Computed values

GaInP2 in No. 156, under an applied pressure of 1.5 GPa
functional: r²SCAN
volume: 22.5 Å³ per atom

wurtzite MgSe in P63mc, -3% biaxial strain in the (10-10) plane
functional: GGA-PBEsol
volume: 25.4 Å³ per atom

AgPd3PtSr in No. 160
functional: r2SCAN+SOC
volume: 18.4 Å³ per atom

O6SbSnTa in No. 5
functional: MACE-MPA-0 (machine-learned potential)
volume: 13.5 Å³ per atom

InPd5 in No. 65
functional: PET-OMat-S (machine-learned potential)
volume: 16.0 Å³ per atom

Ir5RhSi4 in No. 12, +3.6% isotropic strain within the (001) plane
functional: HSE
volume: 14.6 Å³ per atom

CuTe2Y in No. 160
functional: HSE06+D3(BJ)
volume: 30.7 Å³ per atom

C4GeMoW2 in No. 156, +0.5% isotropic strain within the (11-20) plane
functional: r²SCAN
volume: 12.6 Å³ per atom

Cu2GeO3 in No. 44
functional: PET-MAD-S 1.6 (machine-learned potential)
volume: 11.9 Å³ per atom

Cu2Ni3Y in No. 191
functional: MACE-MPA-0 (machine-learned potential)
volume: 14.2 Å³ per atom

InLi2Mg in No. 225
functional: vdW-DF-cx
volume: 19.0 Å³ per atom

B2HfPbSe6 in No. 148
functional: r²SCAN
volume: 25.3 Å³ per atom

MoSSe in Cm, +1.5% biaxial strain in the (100) plane
functional: GFN1-xTB (tight binding)
remark: doubtful: it relaxed to a cell whose proportions differ from the given one's by over 8%
volume: 19.3 Å³ per atom

AgHfZr in No. 129
functional: rev-vdW-DF2
volume: 20.5 Å³ per atom

C3Si5Sn2 in No. 44
functional: GGA-PBEsol
volume: 15.5 Å³ per atom

ScTi5 in P-62m
functional: HSE03
volume: 18.2 Å³ per atom